Computed values

With mBJ, we obtain for Ca2LaNbO6 (space group No. 146) a calculated E_g of 4.55 eV.
Calculations on Pb3ZnSTeSe2 (space group Amm2) with r2SCAN+rVV10+SOC (remark: doubtful: the cell and its end members may not have kept one structure) yield a ΔH_mix relative to Pb3ZnSTe3 (Amm2) and Pb3ZnSSe3 (Amm2) of 30.09 meV atom⁻¹.
Calculations on Hf2VIn (space group No. 123) with DFT (PBEsol) yield an elastic Debye temperature θ_D of 258.9 K.
Calculations on ordered Mg0.25Zn0.75Te0.25Se0.75 (space group No. 6) with DFT (r2SCAN) yield a volume of 25.1 Å3/atom.
With HISS, we obtain for TiRuFeGe (space group No. 216) (ε_[001] = +3%, uniaxial) a calculated minimum direct energy gap of 1.929 eV, a strain energy per atom of 12.24 meV atom⁻¹ and a uniaxial stress σ (positive in tension) of 10.10 GPa.
Calculations on LiSr2AsO (space group No. 123) with hybrid DFT (HSE06) yield a volume of 21.1 Å3/atom.
With DFT (r2SCAN), we obtain for K2LiScI2Br4 (space group No. 87) a ⟨ε_∞⟩ of 3.467, a zero-frequency electronic refractive index (directional average) of 1.862 and a refractive index difference n_e − n_o of 0.049.
Calculations on RhCo2Sn (space group No. 123) with DFT (PBEsol) yield a formation energy from the elements of -0.01 eV atom⁻¹.